According to DFT-PBEsol, SmPd2P2 (space group I4/mmm) has a f-electron excitation energy to the unoccupied bands in the Hubbard-I approximation of 6.0 eV.
At the DFT-PBEsol level, Eu(OH)2I (space group P21/m) shows a f-electron excitation energy to the unoccupied bands in the Hubbard-I approximation of 8.6 eV.